Computed values

triclinic Al3BNAs3 in P1, no. 1
functional: PET-OMat-S (machine-learned potential)
V/N: 17.6 Å^3/atom